We ran HSE06 on r²SCAN geometries on a Ga atom (bonded to 5 O; 3.84 Å from the defect) at an O vacancy holding one H (charge +1; as H on metal; the missing O was bonded to 3 Ga; nearest metals Ga at 1.7 Å, Ga at 1.8 Å, Ga at 2.6 Å, Ga at 3.3 Å and Ga at 3.4 Å) in amorphous gallium zinc oxide with an atomic Ga:Zn ratio of 5:1 (remark: such values missed their lab check; a learned potential made the glass; includes a lasting rearrangement of the glass) and found that its NQCC C_Q for Ga-71 is 6.6 MHz.